Computed values

We ran HSE06 on sulfur at the nitrogen position next to a missing nitrogen atom (S_N–v_N) in gallium nitride (charge +1, spin 1/2, about C1 symmetry, nucleus: Ga with 3 N at 1.95 to 1.96 Å and 1 Ga at 2.62 Å, 3.27 Å from the atom with the most spin) (remark: the isotropic part lacks core polarization) and found that its Fermi contact term for ⁶⁹Ga is 397 MHz and its axial hyperfine coupling constant b of ⁶⁹Ga (with A∥ = a + 2b) is 27.8 MHz.